HfZrPtSe6 (P3m1) (-0.5% biaxial strain in the (0001) plane) was studied in DFT (LDA), where its average volume per atom equals 22 A^3/atom.
Within DFT (r2SCAN), Sr4SiGeO8 (F222) is found to have a lowest zone-center optical phonon frequency (negative if imaginary) of 69.01 cm-1.